Calculated properties

With r2SCAN+rVV10, we obtain for a surface Ti atom (bonded to 8 Si, and to N of the adsorbate; level with the adsorbate-free surface's top heavy atom) beside intact adsorbed pyridine on clean C54-TiSi₂(001) (coverage 0.64 per nm²) (remark: the thin slab distorts; the surface is metastable, as it has a lower form) a shortest Ti–Si bond length of 2.57 Å, a longest Ti–Si bond of 2.92 Å and a surface–adsorbate Ti–N bond length of 2.29 Å.